## Janus SnSSe
PBE+D3(BJ) results
shear modulus (Hill average): 21.27 GPa
Young's modulus (Hill average): 53.11 GPa
elastic constant C11: 113.2 GPa
elastic constant C12: 30.82 GPa
elastic constant C13: 15.53 GPa

## Hf2V2GeSi [P4mm, tetragonal]
PW91 results
density of states within about 0.2 eV of the Fermi level: 0.426 states/eV per atom

## ordered Sn0.75Si0.25O2 [R-3, rhombohedral]
DFT-PBEsol results
shear modulus (Hill average): 116.8 GPa
Young's modulus (Hill average): 300.5 GPa
elastic constant C11: 417.3 GPa
elastic constant C12: 174.8 GPa
elastic constant C13: 117.5 GPa

## Pt2Si3 [P63/mmc, hexagonal], +1.6% biaxial strain in the (0001) plane, other dimensions held
DFT-PBE results
mean distance to the nearest neighbour: 2.500 Å
shortest distance from Si to its first shell of neighbours: 2.454 Å
longest distance from Si to its first shell of neighbours: 2.688 Å

## WNb3Se7Te [P3m1], +1.5% biaxial strain in the (0001) plane
GFN1-xTB (tight binding) results
volume: 18.1 Å³/atom

## copper gallium oxide (CuGaO2) [P4mm, tetragonal]
DFT (LDA) results
formation energy: -1.05 eV/atom

## K2PdPbO4 [I-4m2, tetragonal]
DFT-PBEsol results
density of states within about 0.2 eV of the Fermi level: 0.236 states/eV per atom

## TaWMo2P4 [Pmm2, orthorhombic]
DFT-r2SCAN results
density of states within about 0.2 eV of the Fermi level: 0.356 states/eV per atom